First-principles data

CaLa2Ga (P4/mmm), (221) surface
functional: DFT-r2SCAN
work function: 2.65 eV

BaScS$_2$ (No. 166)
functional: DFT-r2SCAN
bulk modulus: 70 GPa